| Crystal | Space group | Case | Method | Bulk modulus [GPa] |
|---|---|---|---|---|
| trigonal Ca3Mg6BiSb2As3 | P31m | - | PET-MAD-S 1.6 (machine-learned potential) | 44 |
| tetragonal Zr4MoC4 | I4/m | - | DFT (PBEsol) | 212 |
| hexagonal ZrPo | P63/mmc | - | WC | 85 |
| CoNi2InSb | P3m1 | on the lattice of PdNi2InSb | DFT (r2SCAN) | 98 |
| monoclinic MnCo2Pt5Ni2 | P2/m | - | DFT (PBEsol) | 236 |
| tetragonal Ba2Lu2O5 | P4/mmm | external pressure of 20 GPa | DFT (r2SCAN) | 175 |
| tetragonal SrAuGa6 | P4/mmm | - | DFT (r2SCAN) | 68 |
| Zn6Te5O | I222 | - | MACE-MPA-0 (machine-learned potential) | 54 |
| tetragonal Ni5PbGe | P4/mmm | - | HSEsol | 182 |
| rhombohedral Mo2ZnC | R-3m | - | PET-OMAD-S (machine-learned potential) | 172 |
| orthorhombic CaRuSi3 | Cmmm | - | DFT (PBEsol) | 107 |
| orthorhombic Pt3Ni3Mg2 | Pmmm | - | SevenNet-0 (machine-learned potential) | 158 |
| trigonal Na3CrF6 | P-31c | - | DFT (PBEsol) | 39 |
| cubic ReMo3O12 | Im-3m | - | PET-OMat-S (machine-learned potential) | 202 |
| Hf4V5 | I4/mmm | - | PET-OMat-S (machine-learned potential) | 112 |
| rhombohedral BaNbP2 | R-3m | - | DFT (r2SCAN) | 86 |